Calculated properties

DFT-PBEsol run on In2Ga3P2As3 (space group Imm2), pressure: 4 GPa finished: longest distance from Ga to its first shell of neighbours = 2.421 Å, change in volume = -5.072 %
DFT (LDA) run on In2GaP3 (space group Cm), -1% equibiaxial strain in (001) finished: longest distance from Ga to its first shell of neighbours = 2.371 Å, strain normal to the (001) plane = 0.578 %
DFT (LDA) run on Ga3AlSb4 (space group Amm2), uniaxial [010] strain of +1% finished: longest distance from Ga to its first shell of neighbours = 2.640 Å, mean transverse strain = -0.250 %
DFT-PBE run on CsGaS2-mC16 (space group C2/c), +1.2% biaxial strain in the (001) plane finished: longest distance from Ga to its first shell of neighbours = 2.327 Å, strain normal to the (001) plane = -0.638 %